{"compound": "LiGaS2", "space_group": "#33", "method": "r2SCAN", "maximum zone-center phonon frequency without the nonanalytic correction [cm^-1]": 401, "wavenumber of the most intense Raman band in the 120–400 cm⁻¹ region [cm^-1]": 278, "Raman efficiency of the most intense line between 120 and 400 cm⁻¹ [10⁻⁹ per cm and steradian]": 399.7, "differential Raman cross-section per unit volume summed over all non-LO lines between 120 and 400 cm⁻¹ [10⁻⁹ per cm and steradian]": 726.6, "peak area of the strongest Raman mode in the 120–400 cm⁻¹ region normalized to the area of the entire spectrum [%]": 53}
{"compound": "Li2RuSi", "space_group": "#166", "method": "r2SCAN", "maximum zone-center phonon frequency without the nonanalytic correction [cm^-1]": 491, "lowest optic-mode frequency ω_opt,min [cm^-1]": 148, "phonon ω_rms [cm^-1]": 338}